Calculated properties

[G0W0@ωB97X-D3(BJ)//ωB97X-D3(BJ)] gaseous Cl2, name: chlorine (remark: not checked against measurements): binding energy of occupied level 4 (counted from the highest, with levels of like energy grouped) = 24.2 eV, binding energy of occupied level 5 (counted from the highest, with levels of like energy grouped) = 28.8 eV